Calculated properties

| Formula | System | Method | ECN(Al) | Average length of bonds to Al [Å] | ECN(Zn) | Average length of bonds to Zn [Å] | ECN(Ti) | Average length of bonds to Ti [Å] |
|---|---|---|---|---|---|---|---|---|
| wurtzite AlN with Zn on 16.7% of the cation sites and Ti on 16.7% of the cation sites | stress-free, one quasi-random Al32Zn8Ti8N48 cell | r2SCAN+rVV10 | 3.9 | 1.890 | 3.9 | 2.023 | 3.9 | 1.920 |